Simulation summary

1. K2BaMg(PO4)2 (P-3m1): HSE06 net magnetic moment 0.0 μB/atom
2. CdO2C2N2 (No. 164): r²SCAN+rVV10 net magnetic moment 0.0 μB/atom